Simulation summary

Within r2SCAN+rVV10, an InGaO3(11-20) [P63/mmc]/Rb2HgO2(001) [I4/mmm] junction is found to have a work of separation of 0.917 J/m^2, a minimum distance across the interface d_min of 2.23 Å and an interfacial dipole shift of 3.41 eV. a LiZnP(110) [F-43m]/RbYS2(10-14) [R-3m] junction was studied in r2SCAN+rVV10, where its work of separation equals 0.722 J/m^2, its minimum distance across the interface d_min equals 2.36 Å and its interfacial dipole shift equals 0.839 eV. Within r2SCAN+rVV10, a TlBiS2(0001) [R-3m]/BaCu2S2(101) [Pnma] junction is found to have a work of separation of 0.663 J/m^2, a minimum distance across the interface d_min of 2.90 Å and an interfacial dipole shift of -1.18 eV. P4/mmm Ba2Nb5O9(001) on F-43m SiC(110) was studied in r2SCAN+rVV10 (remark: this method failed a lab check: work of separation), where its work of separation equals 1.89 J/m^2. Within r2SCAN+rVV10, R-3c Al2O3(01-12) on Pnma BaSi2O5(100) is found to have a work of separation of 0.771 J/m^2, a minimum distance across the interface d_min of 1.88 Å and an interfacial dipole shift of 3.30 eV. a Nb3Ge(100) [Pm-3n]/ZrRu(100) [Pm-3m] junction was studied in r2SCAN+rVV10, where its work of separation equals 4.72 J/m^2, its minimum distance across the interface d_min equals 2.46 Å and its Φ(Nb3Ge) − Φ(ZrRu) equals -0.349 eV. R-3m KHoS2(0001) on P-3m1 MgAl2C2(0001) was studied in r2SCAN+rVV10, where its work of separation equals 0.187 J/m^2, its minimum distance across the interface d_min equals 3.50 Å and its interfacial dipole shift equals -0.422 eV. Within r2SCAN+rVV10, C2/m CuAl(10-1) on R-3c IrF3(0001) (remark: this method failed a lab check: work of separation) is found to have a work of separation of 4.71 J/m^2.